PBEsol ΔSCF on r2SCAN+rVV10 geometries predicts that a C atom (bonded to 2 H and 2 C; C-C 1.49 to 1.53 Å) of intact adsorbed Ru(EtCp)2 on bare (0001) face of beta-Si3N4 (coverage 0.67 × 10¹⁴ cm⁻²) (remark: its lab check passed, but had no case like this; the surface is metastable, as it has a lower form; partly dissociated, with a bond stretched by over 18%) has a core-level C 1s binding energy (from the vacuum level of the adsorbate-free surface, calibrated to one measured line) of 290.76 eV. PBEsol ΔSCF on r2SCAN+rVV10 geometries predicts that a surface C atom (bonded to 3 H, and to O of the adsorbate; 0.1 Å above the adsorbate-free surface's top heavy atom) beside reacted atomic O (turned into CH3O (with CH3 from the slab, on Si)) on amorphous SiO2 with 2.1 OSiMe3 and 2.1 OH per nm² (coverage 0.69 per nm²) (remark: its lab check passed, but had no case like this; one small patch, and a learned potential made the glass; the surface is metastable, as it has a lower form; other products may be lower) has a core-level C 1s binding energy (from the vacuum level of the adsorbate-free surface, calibrated to one measured line) of 291.18 eV.